Computed values

ZrSnTe4 (zirconium tin telluride) (space group No. 10) was studied in PBE+D3(BJ), where its density of states within about 0.2 eV of the Fermi level equals 0.468 states/eV per atom.